First-principles data

Q: What does RPBE give for the (112) face of gallium aluminum antimonide (GaAlSb2) (P-4m2) (remark: on (112), C next to Ga, O to Al, at a higher saddle than the lowest, with the bond at 1.39 Å)?
A: The E_TS for CO2 dissociation in RPBE is 1.79 eV.

Q: What does RPBE give for the (10-1) face of thulium gallium germanide (Tm2GaGe) (P21/m) (remark: on (10−1), C next to Ga and Tm, O to Tm, at a higher saddle than the lowest, with the bond at 1.76 Å)?
A: The E_TS for CO2 dissociation in RPBE is -0.79 eV.

Q: What does RPBE give for a (110)-oriented zinc blende InAs surface (remark: on (110), C next to In, O to As and In, at a higher saddle than the lowest, with the bond at 1.71 Å)?
A: The E_TS for CO2 dissociation in RPBE is 2.43 eV.